{"compound": "La4LuBiV6O24", "space_group": "F222", "method": "Boltzmann equation in the hybrid HSE06", "κL,max/κL,min at 300 K (HSE06, BTE)": 1.50, "lowest directional lattice thermal conductivity at 300 K from the Boltzmann transport equation with HSE06 [W m-1 K-1]": 1.34, "HSE06 average phonon linewidth-to-frequency ratio at 300 K [%]": 4.4, "κl,avg (HSE06, T = 300 K) [W m-1 K-1]": 1.57}